DFT results

| compound | symmetry | system | functional | cross-section at the first peak of the N K edge by the Bethe-Salpeter equation [Mb] |
|---|---|---|---|---|
| rhombohedral CaHfN2 | R-3m | - | the Bethe-Salpeter equation for an X-ray absorption spectrum (on r2SCAN's bands) | 1.39 |
| tetragonal ZnGa2GeN4 | I-42m | - | the Bethe-Salpeter equation for an X-ray absorption spectrum (on r2SCAN's bands) | 3.19 |
| monoclinic NOCl | P21/c | - | the Bethe-Salpeter equation for an X-ray absorption spectrum (on r2SCAN's bands) | 14.3 |
| NH3 | P212121 | - | the Bethe-Salpeter equation for an X-ray absorption spectrum (on r2SCAN's bands) | 6.50 |
| ZnInON | Pca21 | - | the Bethe-Salpeter equation for an X-ray absorption spectrum (on r2SCAN's bands) | 2.11 |
| NOF | P212121 | element: N | the Bethe-Salpeter equation for an X-ray absorption spectrum (on r2SCAN's bands) | 8.36 |
| In2(CN2)3 | R-3c | - | the Bethe-Salpeter equation for an X-ray absorption spectrum (on r2SCAN's bands) | 2.21 |